{"formula": "CoSi2", "sg": "Fm-3m", "case": "cleavage through a sheet of Nb on Co sites in the (111) plane, fluorite-type structure, 2.05 Nb per nm² or 1 per 4 primitive cells of the plane, neutral cell, cut between atomic planes 1.53 Å apart, with Si outermost on both sides", "xc": "r2SCAN+rVV10 on r2SCAN geometries", "remark": "not checked against measurements", "W_sep(with Nb) − W_sep(pure) per Nb atom for rigid cleavage [eV]": -0.51, "critical stress σc for rigid cleavage, estimated at the r²SCAN peak-stress opening [GPa]": 30.0, "relative change in cohesive strength vs. the pure crystal (estimated at the r2SCAN peak-stress separation) [%]": -5.7}